DFT results

Formula, Case, Functional, Remark, Result
hydrogenated amorphous Si network (H₁₂Si₁₀₈) in which 10% of the atoms are H, "one H2O molecule, at one cell's bottleneck, in a ring of 10 Si atoms, centred 1.92 Å from the nearest atom of the undisturbed glass, closest contact O to Si 1.86 Å", r²SCAN on r²SCAN+rVV10 geometries, "not checked against measurements; a learned potential made the glass; for the intact gas, which may also react with the glass; the gas is partly an ion, which semilocal DFT favours; a lower path may be missing", "permeation energy barrier ΔE_perm (top of the easiest pathway through the glass, with the free gas as zero) 3.44 eV; overall diffusion barrier along the optimal minimum-energy path (MEP) through the glass, referenced to the lowest-energy site 3.79 eV"
densified vitreous SiO₂, one NH3 molecule, rev-vdW-DF2 on r²SCAN+rVV10 geometries, "not checked against measurements; the glass is a bond-switching model; in some cells a lower path may be missing, or one of the path's saddles is unconfirmed, so the barrier may be too low", "energy barrier for permeation from the gas phase to the highest saddle point on the most favourable path through the glass, median across 5 simulation cells 1.04 eV; overall diffusion barrier along the optimal minimum-energy path (MEP) through the glass, referenced to the lowest-energy site (5-cell median) 1.55 eV"
porous methylated silica glass (SiCOH) containing two CH3 groups per three Si (modeled by Si₂₇C₁₈O₄₅H₅₄), "one H2 molecule, at one cell's bottleneck, centred 2.78 Å from the nearest atom of the undisturbed glass, closest contact H to H 2.83 Å", r²SCAN+rVV10, not checked against measurements; the glass is a bond-switching model; a lower path may be missing, "permeation energy barrier ΔE_perm (top of the easiest pathway through the glass, with the free gas as zero) -0.04 eV; overall diffusion barrier along the optimal minimum-energy path (MEP) through the glass, referenced to the lowest-energy site 0.06 eV; zero-point energy correction to the permeation barrier 0.03 eV"
sp²-bonded a-BN, one NH3 molecule, r²SCAN+rVV10, "not checked against measurements; the glass is a bond-switching model; for the intact gas, which may also react with the glass; in some cells a lower path may be missing, or the barrier is only a lower bound for its path, or one of the path's saddles is unconfirmed, so the barrier may be too low", "energy barrier for permeation from the gas phase to the highest saddle point on the most favourable path through the glass, median across 5 simulation cells 2.38 eV; permeation activation energy E_P including zero-point energy (highest point of the easiest path across the glass, gas-phase reference, 5-cell median) 2.53 eV"
vitreous HfAl₂O₅, "one H2O molecule, at one cell's bottleneck, centred 1.73 Å from the nearest atom of the undisturbed glass, closest contact H to O 1.30 Å", PBE0-D3(BJ) on r²SCAN+rVV10 geometries, "not checked against measurements; a learned potential made the glass; for the intact gas, which may also react with the glass", "permeation energy barrier ΔE_perm (top of the easiest pathway through the glass, with the free gas as zero) 1.36 eV"
amorphous SiCN:H with a hydrogen content of 39 at.% (simulation cell Si₃₆N₂₂C₂₈H₅₄), "one triplet O2 molecule, at one cell's bottleneck, centred 2.02 Å from the nearest atom of the undisturbed glass, closest contact O to H 2.09 Å", PBE0-D3(BJ) on r²SCAN+rVV10 geometries, not checked against measurements; the glass is a bond-switching model; the search can miss sites where the gas takes an electron or reacts, "permeation energy barrier ΔE_perm (top of the easiest pathway through the glass, with the free gas as zero) 0.29 eV; overall diffusion barrier along the optimal minimum-energy path (MEP) through the glass, referenced to the lowest-energy site 0.39 eV"
Si₂₂C₂₂O₃₃H₆₆ model of organosilicate glass (SiCOH) with a methyl-to-silicon ratio of 1, one N2 molecule, r²SCAN+rVV10, "not checked against measurements; the glass is a bond-switching model; in some cells what the saddle joins is unconfirmed, or a lower path may be missing, or the top is approximate, as no saddle converged, or the gas only turns or shifts at the saddle, or one of the path's saddles is unconfirmed, so the barrier may be too low", "energy barrier for permeation from the gas phase to the highest saddle point on the most favourable path through the glass, median across 5 simulation cells 0.20 eV; permeation activation energy E_P including zero-point energy (highest point of the easiest path across the glass, gas-phase reference, 5-cell median) 0.23 eV; overall diffusion barrier along the optimal minimum-energy path (MEP) through the glass, referenced to the lowest-energy site (5-cell median) 0.42 eV; zero-point-corrected migration barrier (maximum along the most favorable pathway through the glass, referenced to the deepest site, median of 5 simulation cells) 0.43 eV"
amorphous SiCN:H with a hydrogen content of 21 at.% (simulation cell Si₄₆N₃₂C₂₆H₂₈), "one Ar atom, at one cell's bottleneck, in a ring of 6 Si, 3 C and 3 N atoms, centred 0.64 Å from the nearest atom of the undisturbed glass, closest contact Ar to H 2.30 Å", rev-vdW-DF2 on r²SCAN+rVV10 geometries, not checked against measurements; the glass is a bond-switching model; bonds of the glass change, "permeation energy barrier ΔE_perm (top of the easiest pathway through the glass, with the free gas as zero) 4.39 eV; overall diffusion barrier along the optimal minimum-energy path (MEP) through the glass, referenced to the lowest-energy site 4.63 eV"
vitreous Si₄O₅N₂, "one triplet O2 molecule, at one cell's bottleneck, in a ring of 6 Si, 3 N and 3 O atoms, centred 1.85 Å from the nearest atom of the undisturbed glass, closest contact O to O 2.47 Å", r²SCAN on r²SCAN+rVV10 geometries, not checked against measurements; a learned potential made the glass; the search can miss sites where the gas takes an electron or reacts, "permeation energy barrier ΔE_perm (top of the easiest pathway through the glass, with the free gas as zero) 1.21 eV; overall diffusion barrier along the optimal minimum-energy path (MEP) through the glass, referenced to the lowest-energy site 1.30 eV"
"borophosphosilicate glass (Si₂₈B₆P₄O₇₅, B:P:Si = 3:2:14)", "one He atom, at one cell's bottleneck, in a ring of 7 Si, 1 B, 3 P and 11 O atoms, centred 2.42 Å from the nearest atom of the undisturbed glass, closest contact He to O 2.48 Å", rev-vdW-DF2 on r²SCAN+rVV10 geometries, not checked against measurements; the glass is a bond-switching model, "permeation energy barrier ΔE_perm (top of the easiest pathway through the glass, with the free gas as zero) 0.14 eV; overall diffusion barrier along the optimal minimum-energy path (MEP) through the glass, referenced to the lowest-energy site 0.19 eV"
"silicon oxycarbide (amorphous, 9 at% C, 0 at% H, model formula Si₄₂C₁₀O₆₄)", "one NH3 molecule, at one cell's bottleneck, in a ring of 9 Si, 2 C and 7 O atoms, centred 1.57 Å from the nearest atom of the undisturbed glass, closest contact H to O 1.70 Å", r²SCAN+rVV10, "not checked against measurements; the glass is a bond-switching model; for the intact gas, which may also react with the glass", "permeation energy barrier ΔE_perm (top of the easiest pathway through the glass, with the free gas as zero) 1.76 eV; overall diffusion barrier along the optimal minimum-energy path (MEP) through the glass, referenced to the lowest-energy site 2.64 eV; zero-point energy correction to the permeation barrier 0.20 eV"
organosilicate glass (SiCOH) with CH2 as a quarter of its bridges (modelled as Si32C16O48H32), "one CO molecule, at one cell's bottleneck, in a ring of 7 Si and 7 O atoms, centred 2.46 Å from the nearest atom of the undisturbed glass, closest contact C to O 2.69 Å", r²SCAN+rVV10, not checked against measurements; the glass is a bond-switching model, "permeation energy barrier ΔE_perm (top of the easiest pathway through the glass, with the free gas as zero) 0.34 eV; overall diffusion barrier along the optimal minimum-energy path (MEP) through the glass, referenced to the lowest-energy site 0.61 eV; zero-point energy correction to the permeation barrier 0.05 eV"